At the DFT (PBE) level, Sn2Ta2C (R-3m, #166) shows a density of 10.53 g/cm³, an energy above competing phases of 141 meV/atom, a cohesive energy of 6.32 eV/atom and a states at Fermi level of 0.55 per eV per atom.
According to r2SCAN+rVV10, SnSiS4 (C2/m, #12) has a volume of 22.6 Å³/atom.
At the vdW-DF3-opt2 level, Y2PBr2 (R-3m, #166) shows a net magnetic moment of 0.00 μB/atom.
At the r2SCAN+rVV10 level, IrLaGe3 (I4mm, #107) shows a net magnetic moment of 0.00 μB/atom.
According to DFT (PBEsol), FeDySi (P4/nmm, #129) (remark: 4f moments left out) has a net magnetic moment of 0.00 μB/atom. When FeDySi (P4/nmm) is measured, the saturation moment per atom is 1.73 μB (PbFCl type).
According to HSE06+D3, BeGaAsI (I-4m2) has a volume of 23.8 Å³/atom.
At the DFT (PBE) level, InRh2Te (P4/nmm, #129) shows a volume of 21.8 Å³/atom.
According to r2SCAN+rVV10, Zr2TeO6 (C2/c, #15) has a volume of 12.6 Å³/atom.
According to r2SCAN+rVV10, CuZrGeTe3 (R3m) has a volume of 26.1 Å³/atom.
At the HSE06+D3 level, eitelite Na2MgC2O6 shows a calculated band gap of 6.67 eV.
At the r2SCAN+rVV10 level, OsSb2 (010) (Pnnm, #58) shows a surface energy of 1.60 J/m2.
At the r2SCAN level, Mg-doped (10^18.5 cm⁻³) cubic GaN alloyed with 20% cubic AlN, grown at 700 °C under 10^−2 bar of hydrogen with an anion share of 1 and then annealed at 600 °C (remark: hydrogen from H2 or its compound with the anion, whichever gives it the lower chemical potential) shows a Fermi level at 300 K of 0.130 eV.